According to rev-vdW-DF2, tmeda adsorbed on Al-terminated NiAl(100) (tmeda: tetramethylethylenediamine) (remark: this method missed its lab check) has an adsorption energy, with more negative values meaning stronger binding of -1.74 eV and an E_form (ref. CH₄(g), NH₃(g), H₂(g)) of 4.00 eV. At the CCSD(T)//ωB97X-D3(BJ) level, the gas-phase dissociative electron attachment e⁻ + ZnMe2(OMe2) → ZnMe(OMe2)⁻ (as loosely held pieces) + CH3 (remark: not checked against measurements) shows an Eth (thermochemical, 0 K) of 2.48 eV.